| crystal | case | method | remark | log₁₀ of the uptake-rate ratio of TiSi₂(001) to HfO₂ at 250 °C | log₁₀ of the uptake-rate ratio of TiSi₂(001) to HfO₂ at 400 °C | log₁₀ of the uptake-rate ratio of TiSi₂(001) to HfO₂ at 550 °C |
|---|---|---|---|---|---|---|
| bare C54-TiSi₂(001) vs. a-HfO₂ (6.7 OH/nm²) | initial uptake of MoO2Cl2 after the inhibitor 3-hexyne (100 Pa; a layer with a one-molecule gap in each cell wherever it stays), 10 Pa precursor partial pressure | transition-state theory on rev-vdW-DF2//r²SCAN+rVV10 (no better than guessing on published processes) | this method missed its lab check on sticking probabilities; first steps on ideal surfaces, not a film's selectivity; one patch of a glass that a learned potential made; the slab has a lower form; this approach missed its lab check on selectivity; uptake on TiSi2(001) may be too high | 0.0 | 0.1 | 0.4 |